DFT results

Cd₂Mg₅Se₇ [R3m] by MACE-MPA-0+D3(BJ) (machine-learned potential) → modulus of rigidity (Hill average) 15.52 GPa, aggregate Young's modulus Y (VRH) 42.12 GPa, elastic stiffness c11 76.47 GPa, elastic stiffness c12 39.29 GPa, elastic stiffness c13 32.77 GPa, elastic stiffness c33 79.19 GPa